| formula | symmetry | functional | result |
|---|---|---|---|
| monoclinic KSb | P2_1/c, #14 | r2SCAN+rVV10 shifted to the HSE06 gap | index of refraction at 6° to the a-axis for a wavelength of 589 nm 3.08; n(589 nm) nearly ⊥ ab 3.33; refractive index nb at 589 nm 3.84 |
| monoclinic KRhF4 | C2/c, #15 | r2SCAN shifted to the HSE06 gap | refractive index at 589 nm for light polarized almost perpendicular to the bc plane 1.70; refractive index at 589 nm at 4° to the c axis 1.80; refractive index nb at 589 nm 1.82 |
| triclinic C10H14N8O2 | P-1, #2 | r2SCAN+rVV10 shifted to the HSE06 gap | refractive index for 589 nm light polarised at an angle of 30° to the b-axis 1.56; index of refraction at 27° to the a-axis for a wavelength of 589 nm 1.98; refractive index at 589 nm at 44° to the c axis 2.71 |
| triclinic C23H22O5 | P1, #1 | r2SCAN+rVV10 shifted to the HSE06 gap | refractive index at 589 nm at 36° to the c axis 1.57; index of refraction at 54° to the a-axis for a wavelength of 589 nm 1.93; refractive index for 589 nm light polarised at an angle of 35° to the b-axis 2.03 |